DFT results

crystal & space group & theory & result \\
\hline
Sr2Pd3Zn2 & C2/m & DFT-r2SCAN & mean Bader charge (Sr) 1.32 e; mean Bader charge (Pd) -0.87 e; mean Bader charge (Zn) -0.02 e \\
strontium platinum antimonide (Sr3Pt2Sb4) & C2/m, #12 & r2SCAN+rVV10 & mean Bader charge (Sr) 1.39 e; mean Bader charge (Pt) -1.16 e; mean Bader charge (Sb) -0.46 e \\
silver manganese chromium sulfide (AgMn3Cr8S16) & R3m, #160 & DFT-r2SCAN & mean Bader charge (Ag) 0.48 e; mean Bader charge (Mn) 1.27 e; mean Bader charge (Cr) 1.41 e; mean Bader charge (S) -0.97 e \\
thulium iron silicide (TmFe2Si2) & I4/mmm, #139 & DFT-r2SCAN & mean Bader charge (Tm) 1.61 e; mean Bader charge (Fe) 0.04 e; mean Bader charge (Si) -0.84 e \\